First-principles data

InMe3 adsorbed on hydroxylated monoclinic ZrO2(-111), with 2.3 terminal OH, 2.3 bridging OH and 2.3 H2O per nm², associative (non-dissociative) adsorption at 0.75 nm⁻²
functional: rev-vdW-DF2//r²SCAN+rVV10
remark: not checked against measurements; a bond of the surface opens
adsorption energy (negative if bound): -0.78 eV